GGA-PBEsol gives ordered YSn1.5Si0.5 (C222_1) a mean distance from Sn to its 3 nearest neighbours of 2.793 Å.